First-principles data

With r²SCAN+rVV10, we obtain for KAuF2 (space group I4/mcm) a density of 6.53 g/cm³, an energy above competing phases of 178 meV/atom and a cohesive energy of 3.43 eV/atom.